First-principles data

Q: What does DFT (r2SCAN) give for the Li-Pd-Ga compound LiPdGa₂ (Fm3̄m, #225) (P = 15 GPa) (remark: doubtful; without LO-TO splitting)?
A: The highest zone-center phonon frequency is 423 cm-1.

Q: What does LDA+U give for H2CoO2 (P-3m1) (-1.5% biaxial strain in the (0001) plane)?
A: The theoretical band gap is 0.00 eV.

Task: estimate the DFT (r2SCAN) result for the Mo-Co-Al compound MoCo₂Al (Fm3̄m, #225) (+3% uniaxial deformation along [001]).
Answer: density of states within about 0.2 eV of the Fermi level 0.539 states/eV per atom, mean Fermi velocity 3.219 10⁵ m/s, spin polarisation near the Fermi level 91.77 % and largest spin moment on one atom 1.318 μB

Q: What does AM05 give for the hafnium niobium titanium oxide HfNbTi₂O₈ (Pmmm, #47) (P = 4 GPa)?
A: The density of states within about 0.4 eV of the Fermi level is 0.404 states/eV per atom.

Q: What does DFT (PBE) give for Hg2SeTe (P3m1) (on the lattice of Cd2SeTe)?
A: The mean distance to the nearest neighbour is 2.739 Å and the mean distance from the Hg site to its 4 nearest neighbours is 2.782 Å.

Q: What does DFT (r2SCAN) give for the mercury nickel fluoride Hg₂NiF₄ (Imma, #74)?
A: The largest spin moment on one atom is 1.750 μB.

Q: What does rev-vdW-DF2 give for WGeSiO₆ (P2, #3) (-0.8% (010) biaxial strain)?
A: The energy relative to the unstrained cell is 0.723 meV/atom and the mean in-plane stress, positive in tension is -0.724 GPa.

Task: estimate the PET-OMat-S (machine-learned potential) result for the Ru-Cu-Ni-Al compound Ru₃Cu₂NiAl₆ (Cmmm, #65) (remark: without LO-TO splitting).
Answer: highest zone-center phonon frequency 408 cm-1

Task: estimate the DFT (LDA) result for Sr2InNbO6 (Fm-3m) (on the lattice of Sr2InVO6).
Answer: theoretical smallest direct gap 3.961 eV

Task: estimate the DFT (PBE) result for a 2D slab of molybdenum(IV) telluride.
Answer: theoretical smallest direct gap 1.012 eV

Q: What does DFT (PBE) give for ZrHf₃Ba₄O₁₀S₂ (P4mm, #99) (+2% (001) biaxial strain)?
A: The mean electron effective mass is 0.52 m_e.

Task: estimate the PBE+D3 result for Al₃P₂As (P3m1, #156) ([112̄0], [11̄00] shear strain component = +3.38%).
Answer: mean electron effective mass 0.33 m_e

Task: estimate the optB88-vdW result for a sheet of HfSnS4 (on the lattice of HfSnSe4).
Answer: electron affinity 6.68 eV

Task: estimate the r²SCAN+rVV10 result for the Co-Ag-Al compound CoAg₂Al (R3̄m, #166).
Answer: density of states within about 0.2 eV of the Fermi level 0.485 states/eV per atom, mean Fermi velocity 4.958 10⁵ m/s, spin polarisation near the Fermi level -43.84 % and largest spin moment on one atom 2.078 μB

Task: estimate the MACE-MPA-0 (machine-learned potential) result for Fe3Al (Fm-3m).
Answer: volume 12.1 Å³/atom

Q: What does PET-OMAD-S (machine-learned potential) give for the yttrium scandium aluminum nitride YScAlN₃ (C2/m, #12)?
A: The shear modulus (Hill average) is 125.1 GPa, the Young's modulus (Hill average) is 303.8 GPa, the Poisson's ratio (Hill average) is 0.214, the longitudinal speed of sound in a polycrystal is 8.365 km/s, the transverse speed of sound in a polycrystal is 5.045 km/s and the elastic Debye temperature is 737.5 K.